Computed values

LaZnTl [P63mc]
functional: DFT-PBE
crystallographic density D_x: 8.52 g/cm³
energy relative to competing phases: -10 meV atom⁻¹
cohesive energy per atom: 2.85 eV per atom
DOS at the Fermi level: 0.13 per eV per atom

Y6NiTl2 [Immm]
functional: DFT-r2SCAN
crystallographic density D_x: 6.59 g/cm³
energy relative to competing phases: 30 meV atom⁻¹
cohesive energy per atom: 4.07 eV per atom
DOS at the Fermi level: 0.64 per eV per atom

BiHf2NbO8 [P1]
functional: DFT-HSE06
calculated min. direct gap: 4.01 eV

β-Y2Si2O7 [C2/m], start: r²SCAN
functional: G0W0@r2SCAN
lowest direct r2SCAN+G0W0 bandgap: 7.64 eV
ΔE_g (direct minus fundamental, G0W0 from r²SCAN): 0.00 eV